crystal  case  functional  remark  result
4H-SiC  vacancy on the carbon sublattice, at a cubic (k) C lattice site, total spin moment 1 μB in the -1 charge state and 0 μB in the -2 charge state  DD-r2SCAN  one charge is never the lowest (negative U); this level is far from its measurements  total mass-weighted distortion ΔQ (-1/-2) 2.44 amu^½ Å; largest atomic displacement between the -1 and -2 charge states 0.36 Å
8-formula-unit SrTiO3 perovskite supercell with 4 Zr substituted for Ti  single SQS, fully relaxed, space group Cc, pseudocubic a ≤ b ≤ c  GGA-PBEsol  not checked against measurements; omits the quantum motion that keeps real SrTiO3 non-polar; includes local shifts around the defects  avg. Ti polar shift ∥ a 0.065 Å; mean polar off-centring of titanium along the b axis 0.090 Å; site-averaged Ti polar displacement δc 0.090 Å
the reaction CCHC(CC)CHCHCC* → CCHCCHCHCC* + C2* on Ru(0001)  -  harmonic transition-state theory on RPBE//rev-vdW-DF2  -  log10 of the rate constant of the forward reaction in s⁻¹ at 200 °C 2.7; log10 of the rate constant of the forward reaction in s⁻¹ at 300 °C 4.6; log10 of the rate constant of the forward reaction in s⁻¹ at 400 °C 5.9; 300 °C reverse rate constant per site at unit coverages, log10(k/s⁻¹) 4.5
amorphous InGaZnO4 of low density (4.75 g/cm³)  O atom (of a hydroxyl; neighbours In at 2.24 Å (which has 6 O), In at 2.25 Å (6 O), In at 2.26 Å (5 O); H at 0.976 Å; 0.98 Å from the defect) at interstitial H (charge -1; as a hydroxyl; nearest metals In at 2.7 Å, In at 2.8 Å, In at 2.8 Å, Ga at 2.8 Å and Ga at 2.9 Å)  r²SCAN  such values missed their lab check; a learned potential made the glass; it may ionize in a larger cell; metals trap two of the electrons, and in HSE06 such forms are almost never as stable as charge +1; includes a lasting rearrangement of the glass  C_Q (e²qQ/h) of ¹⁷O -5.59 MHz; ηQ 0.42
SnCl2(NiPr2) + Cl⁺ + 2e⁻ channel in the electron ionization of gas-phase SnCl3(NiPr2)  -  ωB97M-V//ωB97X-D3(BJ)  not checked against measurements  minimum energy thermochemically required for the reaction at 0 K 16.34 eV
gas-phase ion-pair formation e⁻ + SiH3(OiPr) → SiH2(OiPr)⁺ + H⁻ + e⁻  -  PBE0-D3(BJ)//ωB97X-D3(BJ)  not checked against measurements  minimum energy thermochemically required for the reaction at 0 K 9.99 eV
the gas-phase reaction Zr(N(CH3)2)4 + SiH3NHSiH3 → Zr(N(SiH3)2)(N(CH3)2)3 + HN(CH3)2  second reactant: a molecular model of an imide bridge; surface modeled: silicon nitride  PW6B95-D3(BJ)//ωB97X-D3(BJ)  not checked against measurements  ΔHr(T = 298 K) -37.9 kJ mol⁻¹
CCHCHCCCHO(ads) → CCHCHCCCO(ads) + H(ads) on the Rh(211) surface  -  optB88-vdW//rev-vdW-DF2  the same calculation in rev-vdW-DF2 missed its lab check  forward barrier Ea,fwd, referenced to the adsorbed reactant 0.76 eV
ClO⁻-mediated Si–H bond oxidation of the Si model cluster SiH(SiH3)2–H in water  etchant conc. 1 M, 3 added explicit waters, alternate to the lowest path located, single-step oxidation mechanism  DLPNO-CCSD(T)/CBS//B3LYP-D4 plus ωB97M-V/SMD solvation  this method missed its lab check  Δ‡G at 25 °C (greatest increase from the reactants or any preceding local minimum) 91.3 kJ mol⁻¹
Al-terminated γ-TiAl(110) with one Al atom replaced by Mo at a depth of 5.5 Å  indexing convention: 4 atoms per unit cell  rev-vdW-DF2  this method missed its lab check on pure metals  substitutional formation energy E_form (Mo supplied by solid molybdenum, Al removed to solid aluminum) 0.69 eV
non-crystalline Al2SiO5  reaction Si-O + HF → Si-F + H-O of one molecule with one Si-O bond, transition state for attack on a representative 1.63 Å Si–O bond, attacked Si coordinated by 4 O, leaving O by 2 Si at 170° to that bond  r2SCAN+rVV10  a learned potential made the glass; other bonds change too; the highest of 2 saddles  distance of the departing oxygen atom from the attacked silicon atom 2.18 Å; distance of the molecule's fluorine atom from the attacked silicon atom 1.69 Å; distance between the attacking molecule's fluorine and the transferring hydrogen 1.67 Å; O(leaving)–H(transferred) distance 0.98 Å
gas-phase ion-pair process e⁻ + AlCl(OH) → AlCl⁺ + OH⁻ + e⁻  -  r2SCAN-D4//ωB97X-D3(BJ)  not checked against measurements  minimum energy thermochemically required for the reaction at 0 K 10.98 eV